Relaxed structures from a DFT study of a Si vacancy near the interface of Al2O3 on Si(001)

They can include metastable forms and reference structures, such as a clean host or a free molecule. Learned potentials proposed many of the starting structures, and made any amorphous part.

A periodic cell (Al54H4O93Si103), relaxed in r2SCAN:
254
Lattice="10.8885 0 0 0 10.8885 0 0.0498 0.3116 31.9149" pbc="T T T"
O 1.433 4.229 0.028
O 4.03 7.093 0.106
Si 0.23 5.291 0.523
Si 5.101 5.921 0.534
Si 6.006 10.432 0.488
Si 8.365 2.581 0.558
Si 7.738 8.768 0.63
Si 10.695 0.437 0.689
Si 2.554 3.186 0.689
Si 3.039 8.254 0.718
Si 6.856 1.338 1.844
Si 1.379 6.951 1.802
Si 6.802 6.984 1.834
Si 9.558 4.173 1.881
Si 9.491 9.689 1.886
Si 1.437 1.546 1.962
Si 4.089 4.341 1.977
Si 4.32 9.678 1.995
Si 5.493 2.841 3.147
Si 2.86 0.153 3.233
Si 8.2 5.611 3.162
Si 0.033 8.296 3.17
Si 8.198 0.131 3.346
Si 0.006 2.857 3.317
Si 2.702 5.659 3.316
Si 5.54 8.269 3.377
Si 6.824 4.245 4.515
Si 1.443 9.645 4.522
Si 4.158 1.538 4.62
Si 1.378 4.246 4.648
Si 9.555 6.962 4.584
Si 9.562 1.499 4.668
Si 4.103 6.959 4.679
Si 6.877 9.642 4.716
Si 0.098 0.096 5.899
Si 8.161 2.92 5.914
Si 5.504 0.158 6.016
Si 2.756 2.875 5.982
Si 0.016 5.599 5.989
Si 5.479 5.571 5.968
Si 2.755 8.327 6.001
Si 8.243 8.303 6.04
Si 1.379 1.465 7.304
Si 6.888 1.558 7.34
Si 4.119 4.224 7.344
Si 9.522 4.211 7.316
Si 9.641 9.712 7.329
Si 6.847 6.93 7.358
Si 1.39 6.955 7.359
Si 4.117 9.685 7.368
Si 8.551 0.469 8.644
Si 10.62 2.559 8.608
Si 2.728 0.142 8.717
Si 5.486 2.875 8.704
Si 2.699 5.518 8.707
Si 8.205 5.565 8.722
Si 0.045 8.337 8.718
Si 5.554 8.375 8.716
Si 4.112 1.505 10.038
Si 1.219 4.051 9.982
Si 4.13 6.935 10.05
Si 7.041 9.845 10
Si 6.924 4.131 10.089
Si 9.558 6.976 10.051
Si 1.303 9.75 10.116
Si 5.552 0.189 11.351
Si 2.688 2.82 11.369
Si 10.903 5.562 11.35
Si 2.732 8.306 11.427
Si 8.218 8.353 11.425
Si 10.784 0.224 11.537
Si 8.266 2.73 11.504
Si 5.546 5.572 11.451
Si 4.194 9.684 12.65
Si 4.125 4.157 12.673
Si 9.524 4.268 12.727
Si 1.371 1.508 12.828
Si 1.361 6.903 12.761
Si 6.896 6.973 12.833
Si 6.822 1.472 12.871
Si 9.506 9.675 12.891
Si 2.809 5.507 14.009
Si 10.837 2.946 14.095
Si 5.515 8.414 14.107
Si 2.857 10.971 14.056
Si 5.415 2.861 14.173
Si 8.249 5.572 14.234
Si 10.873 8.245 14.178
Si 8.122 11.012 14.32
Si 4.138 6.959 15.259
Si 1.444 4.185 15.39
Si 1.438 9.653 15.362
Si 9.485 1.645 15.541
Si 6.803 4.187 15.536
Si 4.088 1.453 15.565
Si 9.583 6.923 15.703
Si 6.742 9.658 15.748
Si 0.454 0.584 16.417
Si 2.152 2.268 16.583
Si 2.665 8.124 16.628
Si 5.665 5.889 16.657
Si 0.511 5.794 16.777
Si 5.574 0.415 17.113
Si 7.935 2.718 17.055
Si 7.953 8.076 17.052
O 1.565 7.008 17.182
O 6.83 6.879 17.317
O 6.946 1.374 17.525
H 0.153 0.28 17.846
H 4.856 5.349 17.767
O 3.593 8.709 17.801
O 2.197 2.336 18.247
O 0.423 5.025 18.222
O 8.502 8.732 18.418
O 8.261 3.349 18.482
O 5.174 0.365 18.751
Al 1.609 0.84 19.296
Al 1.067 3.615 19.258
O 1.507 10.014 19.288
Al 7.011 0.879 19.423
Al 3.732 8.263 19.463
O 8.774 0.603 19.611
O 2.511 4.661 19.588
O 5.435 7.619 19.598
O 0.335 2.042 19.681
O 5.434 4.691 19.83
Al 1.168 6.038 19.76
O 7.925 5.615 19.868
Al 8.641 9.63 19.947
Al 6.263 6.16 20.028
O 2.253 7.464 20.012
O 10.696 7.197 20.104
Al 7.614 3.778 20.155
O 6.574 2.287 20.331
O 6.9 10.158 20.334
Al 0.86 8.771 20.364
Al 4.428 11.082 20.438
O 2.884 1.039 20.526
Al 9.825 1.598 20.634
Al 3.914 4.419 20.574
O 0.297 4.666 20.592
Al 9.123 6.631 20.713
O 4.279 9.386 20.722
O 10.173 9.622 20.809
Al 6.024 8.697 20.99
O 8.082 8.106 21.101
O 9.065 3.131 21.166
O 4.136 3.028 21.633
O 6.105 6.624 21.783
O 5.221 0.723 21.943
O 10.616 0.927 22.046
O 3.411 5.49 22.002
Al 2.816 1.9 22.073
Al 5.848 2.493 22.078
O 6.927 4.054 22.062
O 1.382 9.206 22.119
Al 10.439 4.431 22.154
O 9.088 5.687 22.241
O 1.528 3.106 22.389
Al 10.646 10.031 22.522
Al 4.653 6.462 22.754
O 6.22 9.131 22.756
O 7.367 1.664 22.917
Al 8.211 8.441 22.902
Al 6.67 10.924 22.921
Al 8.327 3.113 22.978
Al 2.178 4.639 22.978
O 0.724 5.599 23.066
Al 7.225 5.571 23.106
O 10.001 8.299 23.187
O 2.181 0.882 23.345
O 3.984 7.957 23.272
O 8.356 10.214 23.259
Al 2.431 8.766 23.418
Al 0.429 1.8 23.518
O 10.071 3.163 23.452
O 5.294 2.726 23.975
O 5.49 5.565 23.987
Al 10.908 6.986 23.956
O 7.658 7.142 23.967
O 10.754 10.818 24.249
O 7.954 4.343 24.316
Al 4.985 9.171 24.289
O 2.998 4.124 24.43
O 5.741 10.822 24.517
O 1.468 7.838 24.583
Al 4.757 4.202 24.714
O 3.209 9.752 24.736
Al 9.139 10.484 24.846
Al 2.154 0.442 25.1
Al 5.081 1.419 25.101
O 1.044 2.055 25.303
O 10.252 6.156 25.366
Al 8.872 5.057 25.6
O 3.453 1.574 25.713
Al 7.403 7.673 25.656
O 5.714 8.281 25.655
O 8.555 9.045 25.707
Al 2.316 3.163 25.859
O 8.567 0.612 26.193
Al 2.007 8.438 26.204
O 1.439 10.22 26.442
O 4.495 4.342 26.492
O 1.85 4.915 26.547
O 7.72 6.09 26.452
O 5.883 2.019 26.571
O 9.874 4.219 26.819
O 3.474 7.434 26.766
Al 0.284 5.744 26.92
Al 3.39 5.7 27.068
Al 7.362 1.371 27.183
O 0.806 7.519 27.189
Al 5.187 8.105 27.424
Al 8.231 9.749 27.371
O 2.731 2.894 27.742
Al 4.728 2.862 27.683
O 7.255 8.284 27.688
Al 0.41 10.859 27.748
Al 9.677 2.975 28.003
O 9.94 9.719 27.966
O 7.966 2.646 28.187
Al 7.617 6.583 28.178
O 7.054 10.885 28.218
O 10.618 1.516 28.343
O 5.658 6.539 28.271
O 4.682 9.423 28.382
O 9.442 6.879 28.529
Al 10.646 8.128 28.49
O 0.52 5.222 28.687
O 4.43 1.35 28.773
Al 1.909 4.19 28.888
O 3.318 5.277 28.852
O 1.798 10.935 28.938
Al 2.701 1.537 28.951
O 5.602 3.773 28.963
Al 5.454 10.752 29.119
O 7.962 5.221 29.302
Al 5.003 5.397 29.423
Al 7.284 3.634 29.539
Al 9.815 5.405 29.621
O 9.909 3.511 29.692
O 1.647 2.684 29.903
O 0.566 8.574 29.896
Al 10.851 2.071 30.189
Al 1.4 9.938 30.382
O 5.704 10.921 30.836
O 0.388 0.425 31.037
O 5.527 5.552 31.04
O 7.537 3.156 31.161
O 10.287 6.018 31.169
H 8.207 8.698 31.161
H 3.429 2.877 31.529
O 2.621 9.62 31.509
O 9.788 1.988 31.899

A periodic cell (Al54H4O93Si103), relaxed in r2SCAN:
254
Lattice="10.8885 0 0 0 10.8885 0 0.0498 0.3116 31.9149" pbc="T T T"
O 1.494 4.263 0.085
O 4.041 7.096 0.156
Si 6.009 10.442 0.521
Si 8.366 2.587 0.575
Si 0.256 5.295 0.552
Si 5.118 5.922 0.561
Si 10.705 0.452 0.705
Si 2.597 3.196 0.738
Si 7.751 8.78 0.681
Si 3.041 8.258 0.751
Si 1.388 6.961 1.849
Si 6.857 1.354 1.891
Si 9.576 4.165 1.897
Si 6.82 6.977 1.868
Si 9.506 9.718 1.928
Si 1.439 1.569 1.983
Si 4.149 4.342 2.042
Si 4.312 9.693 2.024
Si 8.221 5.584 3.196
Si 0.042 8.319 3.212
Si 2.849 0.182 3.26
Si 5.546 2.852 3.272
Si 2.722 5.653 3.347
Si 8.217 0.167 3.392
Si 0.016 2.866 3.357
Si 5.55 8.28 3.388
Si 9.563 6.951 4.593
Si 1.438 9.692 4.568
Si 9.584 1.523 4.74
Si 4.111 1.552 4.689
Si 6.962 4.212 4.669
Si 1.386 4.253 4.691
Si 4.132 6.957 4.69
Si 6.881 9.658 4.724
Si 0.053 0.104 6
Si 5.517 0.196 6.021
Si 5.499 5.541 5.978
Si 0.061 5.649 6.023
Si 8.229 8.266 6.017
Si 2.791 8.376 5.974
Si 2.659 2.856 6.102
Si 8.391 2.94 6.186
Si 4.109 4.227 7.346
Si 6.862 6.896 7.346
Si 1.44 7.033 7.327
Si 9.581 9.636 7.342
Si 4.14 9.703 7.347
Si 6.898 1.546 7.384
Si 1.254 1.441 7.497
Si 9.891 4.295 7.64
Si 2.737 0.116 8.744
Si 8.234 0.116 8.698
Si 5.478 2.888 8.698
Si 2.755 5.623 8.667
Si 0.056 8.331 8.715
Si 5.485 8.288 8.704
Si 8.258 5.598 8.758
Si 1.116 4.285 9.692
Si 9.732 1.443 9.896
Si 4.078 1.54 10.02
Si 6.832 9.678 10.04
Si 6.878 4.21 10.058
Si 4.138 6.92 10.066
Si 9.535 7.045 10.084
Si 1.406 9.636 10.122
Si 2.539 2.886 11.179
Si 5.489 0.201 11.349
Si 8.29 2.812 11.311
Si 0.02 5.626 11.315
Si 5.528 5.575 11.425
Si 2.776 8.263 11.431
Si 10.895 10.995 11.449
Si 8.162 8.35 11.458
Si 4.046 4.152 12.566
Si 1.367 1.531 12.738
Si 9.538 4.281 12.654
Si 4.177 9.689 12.663
Si 6.869 1.488 12.76
Si 1.37 6.911 12.762
Si 6.875 6.948 12.844
Si 9.495 9.677 12.858
Si 10.829 2.943 14.026
Si 2.806 5.498 13.978
Si 2.828 11.007 14.012
Si 5.403 2.853 14.053
Si 10.856 8.252 14.15
Si 5.511 8.415 14.096
Si 8.255 5.546 14.193
Si 8.131 0.157 14.266
Si 4.125 6.957 15.236
Si 1.429 4.182 15.346
Si 1.418 9.677 15.33
Si 4.092 1.469 15.51
Si 9.484 1.669 15.503
Si 6.773 4.177 15.467
Si 9.576 6.912 15.667
Si 6.753 9.673 15.706
Si 0.444 0.603 16.394
Si 2.152 2.276 16.547
Si 5.666 5.886 16.617
Si 2.654 8.137 16.59
Si 0.506 5.797 16.744
Si 7.915 2.728 17.006
Si 7.956 8.08 17.016
Si 5.571 0.423 17.073
O 1.545 7.026 17.14
O 6.83 6.883 17.269
O 6.948 1.372 17.489
H 4.882 5.33 17.738
H 0.139 0.307 17.823
O 3.583 8.712 17.769
O 2.196 2.345 18.213
O 0.435 5.034 18.195
O 8.232 3.369 18.433
O 8.504 8.73 18.387
O 5.17 0.375 18.712
Al 1.072 3.621 19.232
Al 1.613 0.849 19.27
O 1.503 10.024 19.268
Al 7.016 0.885 19.387
Al 3.732 8.269 19.431
O 8.778 0.61 19.583
O 2.514 4.665 19.575
O 5.434 7.62 19.578
O 0.342 2.049 19.665
Al 1.168 6.044 19.739
O 5.436 4.692 19.817
O 7.924 5.622 19.848
Al 8.643 9.633 19.916
Al 6.261 6.163 20.015
O 2.253 7.471 19.984
Al 7.608 3.782 20.122
O 10.696 7.202 20.086
O 6.574 2.288 20.305
Al 0.86 8.778 20.343
O 6.899 10.162 20.292
Al 4.435 0.205 20.407
O 2.89 1.05 20.5
Al 9.828 1.602 20.612
Al 3.916 4.423 20.562
O 0.296 4.67 20.568
Al 9.121 6.638 20.692
O 4.28 9.396 20.688
O 10.17 9.627 20.791
Al 6.023 8.71 20.962
O 9.06 3.135 21.134
O 8.08 8.113 21.08
O 4.14 3.034 21.622
O 6.106 6.624 21.769
O 5.224 0.727 21.92
O 10.614 0.931 22.03
O 6.927 4.057 22.047
O 3.413 5.494 21.99
Al 2.823 1.899 22.055
Al 5.853 2.496 22.058
Al 10.44 4.443 22.132
O 1.381 9.207 22.102
O 9.087 5.694 22.221
O 1.536 3.107 22.377
Al 10.645 10.034 22.505
Al 4.655 6.468 22.741
O 6.22 9.139 22.731
O 7.369 1.668 22.897
Al 8.207 8.446 22.885
Al 6.668 10.931 22.911
Al 8.327 3.12 22.953
Al 2.181 4.642 22.968
O 0.726 5.604 23.048
Al 7.226 5.576 23.091
O 9.999 8.302 23.171
O 2.185 0.882 23.328
O 3.986 7.964 23.259
O 8.353 10.218 23.256
O 10.072 3.171 23.422
Al 2.429 8.77 23.406
Al 0.435 1.812 23.495
Al 10.908 6.989 23.943
O 5.299 2.729 23.97
O 5.492 5.571 23.976
O 7.657 7.149 23.956
O 10.759 10.818 24.236
O 7.96 4.349 24.301
Al 4.985 9.174 24.279
O 3.001 4.134 24.424
O 5.735 10.827 24.501
O 1.467 7.841 24.572
Al 4.761 4.207 24.706
O 3.203 9.751 24.731
Al 9.145 10.483 24.839
Al 2.148 0.446 25.087
Al 5.082 1.424 25.097
O 1.047 2.064 25.284
O 10.26 6.152 25.354
Al 8.877 5.057 25.591
Al 7.409 7.678 25.648
O 3.451 1.575 25.702
O 5.719 8.291 25.651
O 8.568 9.044 25.704
Al 2.324 3.163 25.851
O 8.562 0.606 26.192
Al 2.012 8.445 26.194
O 7.73 6.095 26.449
O 1.442 10.228 26.443
O 4.505 4.345 26.488
O 5.884 2.016 26.573
O 1.86 4.913 26.552
O 9.877 4.221 26.816
O 3.481 7.441 26.765
Al 0.291 5.744 26.913
Al 3.401 5.705 27.065
Al 7.366 1.373 27.189
O 0.809 7.522 27.181
Al 5.199 8.114 27.427
Al 8.239 9.755 27.367
O 2.743 2.892 27.741
Al 4.739 2.87 27.689
O 7.261 8.289 27.682
Al 0.421 10.863 27.757
Al 9.684 2.983 28.008
O 9.947 9.726 27.965
O 7.972 2.65 28.192
Al 7.627 6.588 28.178
O 7.065 10.889 28.23
O 10.629 1.524 28.348
O 5.668 6.545 28.277
O 4.699 9.427 28.398
O 9.448 6.889 28.543
Al 10.655 8.134 28.485
O 0.524 5.223 28.682
O 4.444 1.358 28.79
O 3.328 5.281 28.849
Al 1.918 4.196 28.876
Al 2.714 1.546 28.962
O 5.613 3.782 28.969
O 1.808 10.944 28.951
Al 5.469 10.757 29.14
O 7.972 5.227 29.31
Al 5.01 5.405 29.432
Al 7.295 3.639 29.549
Al 9.828 5.413 29.632
O 9.914 3.516 29.7
O 1.658 2.701 29.91
O 0.576 8.587 29.889
Al 10.862 2.078 30.196
Al 1.41 9.944 30.394
O 5.721 10.924 30.863
O 0.404 0.437 31.054
O 5.518 5.561 31.056
O 7.54 3.163 31.176
O 10.327 6.006 31.182
H 8.235 8.723 31.213
O 2.62 9.608 31.528
H 3.451 2.887 31.563
O 9.782 1.986 31.908

A periodic cell (Al54H4O93Si103, charge +1, net moment 1 μB), relaxed in r2SCAN:
254
Lattice="10.8885 0 0 0 10.8885 0 0.0498 0.3116 31.9149" pbc="T T T"
O 1.434 4.253 0.063
O 4.01 7.109 0.129
Si 8.348 2.591 0.543
Si 0.215 5.302 0.529
Si 5.072 5.928 0.542
Si 5.987 10.436 0.494
Si 10.675 0.456 0.68
Si 2.542 3.195 0.712
Si 3.015 8.269 0.727
Si 7.723 8.772 0.656
Si 6.843 1.356 1.841
Si 1.351 6.969 1.816
Si 6.784 6.978 1.845
Si 9.539 4.176 1.874
Si 9.473 9.718 1.904
Si 1.401 1.566 1.972
Si 4.068 4.354 2.018
Si 4.291 9.695 2.002
Si 2.819 0.17 3.23
Si 5.5 2.849 3.164
Si 8.188 5.596 3.17
Si 0.015 8.321 3.184
Si 10.862 2.875 3.331
Si 2.655 5.679 3.341
Si 8.179 0.171 3.362
Si 5.52 8.278 3.367
Si 1.4 9.683 4.547
Si 4.135 1.55 4.596
Si 6.856 4.229 4.568
Si 9.532 6.954 4.582
Si 9.547 1.544 4.719
Si 1.311 4.254 4.695
Si 4.082 6.971 4.672
Si 6.858 9.659 4.698
Si 5.471 5.569 5.937
Si 0.048 0.128 5.953
Si 5.465 0.166 5.977
Si 2.757 2.893 5.96
Si 8.156 2.897 6.036
Si 10.878 5.659 6.038
Si 8.228 8.304 5.999
Si 2.735 8.354 5.973
Si 1.385 1.518 7.296
Si 4.123 4.234 7.318
Si 6.87 6.896 7.296
Si 1.395 6.988 7.347
Si 4.105 9.688 7.327
Si 9.596 9.671 7.335
Si 6.825 1.513 7.354
Si 8.287 5.527 8.607
Si 2.743 0.149 8.716
Si 8.218 0.139 8.675
Si 0.046 2.837 8.716
Si 5.464 2.883 8.686
Si 2.777 5.604 8.667
Si 0.053 8.34 8.706
Si 5.493 8.295 8.682
Si 4.113 1.516 10.027
Si 6.895 4.212 9.998
Si 1.384 4.259 10.004
Si 9.576 6.944 9.994
Si 6.863 9.66 10.027
Si 9.54 1.51 10.065
Si 4.14 6.939 10.053
Si 1.39 9.681 10.088
Si 5.517 0.174 11.355
Si 2.732 2.844 11.37
Si 8.17 2.857 11.438
Si 0.039 5.62 11.369
Si 5.564 5.609 11.397
Si 2.765 8.295 11.414
Si 8.208 8.295 11.404
Si 0.031 0.144 11.463
Si 4.172 4.178 12.656
Si 9.536 4.291 12.699
Si 4.18 9.688 12.665
Si 1.393 1.526 12.798
Si 6.821 1.479 12.827
Si 1.383 6.937 12.774
Si 6.907 6.956 12.835
Si 9.514 9.671 12.824
Si 2.833 5.521 13.99
Si 10.838 2.945 14.055
Si 5.531 8.419 14.089
Si 2.849 10.993 14.052
Si 5.439 2.858 14.156
Si 8.27 5.568 14.223
Si 10.878 8.278 14.157
Si 8.144 0.139 14.261
Si 4.152 6.973 15.248
Si 1.451 4.188 15.351
Si 1.431 9.679 15.359
Si 9.491 1.654 15.508
Si 6.819 4.192 15.526
Si 4.093 1.47 15.552
Si 9.597 6.94 15.675
Si 6.764 9.679 15.71
Si 0.447 0.601 16.414
Si 2.151 2.279 16.571
Si 5.682 5.901 16.641
Si 2.675 8.143 16.607
Si 0.524 5.804 16.75
Si 7.944 2.723 17.04
Si 7.973 8.097 17.025
Si 5.583 0.427 17.096
O 1.574 7.021 17.137
O 6.851 6.9 17.271
O 6.958 1.379 17.499
H 0.122 0.302 17.834
H 4.885 5.359 17.757
O 3.604 8.722 17.779
O 2.198 2.353 18.228
O 0.434 5.036 18.19
O 8.52 8.754 18.386
O 8.281 3.355 18.46
O 5.179 0.374 18.725
Al 1.06 3.629 19.248
Al 1.616 0.853 19.292
O 1.504 10.03 19.258
Al 7.021 0.885 19.413
Al 3.747 8.266 19.442
O 8.782 0.613 19.593
O 2.503 4.671 19.584
O 5.449 7.623 19.574
O 0.341 2.052 19.669
O 5.421 4.704 19.811
O 7.927 5.62 19.85
Al 1.17 6.051 19.754
Al 8.65 9.637 19.929
Al 6.263 6.161 20.026
O 2.258 7.477 19.981
Al 7.632 3.783 20.144
O 10.699 7.211 20.083
O 6.581 2.3 20.307
Al 0.866 8.786 20.344
O 6.906 10.161 20.302
Al 4.436 0.201 20.424
O 2.893 1.049 20.512
Al 9.831 1.602 20.624
Al 3.909 4.431 20.568
O 0.276 4.683 20.565
Al 9.13 6.635 20.698
O 4.289 9.392 20.698
O 10.18 9.636 20.793
Al 6.034 8.704 20.971
O 8.089 8.114 21.08
O 9.072 3.135 21.152
O 4.14 3.038 21.621
O 6.108 6.636 21.771
O 5.235 0.731 21.921
O 10.623 0.934 22.036
O 6.933 4.064 22.044
O 3.413 5.503 21.993
Al 2.817 1.915 22.06
Al 5.854 2.503 22.062
Al 10.445 4.44 22.141
O 1.389 9.214 22.1
O 9.089 5.693 22.226
O 1.529 3.126 22.368
Al 10.652 10.037 22.51
Al 4.657 6.473 22.745
O 6.23 9.142 22.736
O 7.372 1.675 22.901
Al 8.213 8.451 22.887
Al 6.677 10.935 22.913
Al 8.331 3.124 22.968
Al 2.181 4.653 22.972
O 0.726 5.613 23.047
Al 7.23 5.58 23.094
O 10.004 8.308 23.168
O 2.181 0.9 23.331
O 3.99 7.97 23.259
O 8.363 10.224 23.25
O 10.075 3.173 23.439
Al 2.434 8.774 23.405
Al 0.431 1.81 23.508
Al 10.91 6.997 23.943
O 5.296 2.735 23.962
O 5.495 5.574 23.975
O 7.663 7.152 23.954
O 10.763 10.821 24.24
O 7.957 4.353 24.304
Al 4.988 9.182 24.277
O 2.997 4.14 24.426
O 5.743 10.832 24.502
O 1.471 7.847 24.571
Al 4.761 4.211 24.704
O 3.209 9.764 24.72
Al 9.148 10.487 24.837
Al 2.154 0.448 25.084
Al 5.082 1.428 25.087
O 1.043 2.062 25.293
O 10.258 6.163 25.353
Al 8.873 5.07 25.589
Al 7.406 7.684 25.643
O 5.717 8.294 25.646
O 3.453 1.581 25.695
O 8.565 9.049 25.7
Al 2.321 3.163 25.847
O 8.568 0.612 26.188
Al 2.009 8.447 26.194
O 7.723 6.103 26.444
O 1.445 10.23 26.436
O 4.502 4.351 26.483
O 5.882 2.023 26.562
O 1.852 4.912 26.564
O 9.874 4.234 26.811
O 3.478 7.444 26.755
Al 0.283 5.755 26.912
Al 3.399 5.711 27.056
Al 7.362 1.377 27.174
O 0.807 7.529 27.183
Al 5.193 8.119 27.418
Al 8.235 9.76 27.362
O 2.741 2.893 27.727
Al 4.733 2.872 27.675
O 7.253 8.298 27.68
Al 0.413 10.872 27.734
Al 9.675 2.989 27.99
O 9.945 9.733 27.962
O 7.965 2.657 28.173
Al 7.617 6.598 28.17
O 7.058 10.896 28.218
O 10.624 1.533 28.331
O 5.661 6.553 28.275
O 4.684 9.431 28.384
O 9.439 6.897 28.531
Al 10.649 8.14 28.484
O 0.513 5.235 28.683
O 4.436 1.361 28.778
Al 1.909 4.203 28.84
O 3.32 5.286 28.839
Al 2.707 1.549 28.945
O 1.794 10.95 28.939
O 5.603 3.784 28.957
Al 5.458 10.761 29.114
O 7.958 5.235 29.301
Al 5 5.405 29.418
Al 7.287 3.643 29.523
Al 9.812 5.418 29.614
O 9.9 3.52 29.686
O 1.653 2.709 29.891
O 0.56 8.583 29.899
Al 10.859 2.087 30.165
Al 1.39 9.952 30.376
O 5.701 10.92 30.842
O 0.383 0.446 31.037
O 5.482 5.549 31.055
O 7.517 3.171 31.154
O 10.278 6.021 31.173
H 8.213 8.713 31.193
O 2.595 9.637 31.525
H 3.416 2.878 31.559
O 9.764 1.996 31.896
